First-principles data

* AgCuCdGeS4 (Pmn2_1, #31), statistically disordered mixed crystal: DFT (r2SCAN) mean atomic volume 21.3 Å³/atom
* Ta6CN2 (P-31m): DFT (r2SCAN) mean atomic volume 13.4 Å³/atom